Computed values

With PBE, we obtain for the (11-20) surface of GaAlSb2 [P3m1] (11.0 Å film) a VBM depth below vacuum of 4.82 eV.

With optB86b-vdW, we obtain for a nanosheet of ordered AlTe0.5Se0.375S0.125 (remark: doubtful) a VBM depth below vacuum of 5.40 eV.

Calculations on the wurtzite zinc selenide(10-10) surface [P63mc] (6.9 Å thick) with r2SCAN yield a VBM depth below vacuum of 5.95 eV. Experimentally, ZnSe (F-43m) has an ionisation energy of 6.82 eV (vacuum-cleaved surface).

Calculations on the Si2As2O(0 1 0) surface [Cmc21] (6.3 Å thick) with PBEsol yield a VBM depth below vacuum of 5.11 eV.